{"formula": "Mn5Ni8Sn3", "sg": "R-3m", "xc": "r2SCAN meta-GGA", "net magnetic moment [μB/atom]": 1.43}
{"formula": "orthorhombic In5 La1", "sg": "Immm", "xc": "r2SCAN meta-GGA", "density [g/cm³]": 7.38, "energy above competing phases [meV/atom]": 18, "cohesive energy [eV/atom]": 3.04, "states at Fermi level [per eV per atom]": 0.44}